With RPBE ΔSCF on r2SCAN+rVV10 geometries, we obtain for a surface Co atom (bonded to 9 Co, and to O of the adsorbate; 0.2 Å above the adsorbate-free surface's top heavy atom; one of 6 alike) beside reacted MeSO3H (split into CH3O2S (on Co) and OH (on Co)) on Co(0001) (clean surface) (coverage 1.19 × 10¹⁴ cm⁻²) (remark: its lab check passed, but had no case like this; its calibration, in a metal, may not carry over; other products may be lower; about the mean of a spin-split line) a BE(Co 2p3/2) relative to the Fermi edge with single-line experimental calibration of 778.10 eV.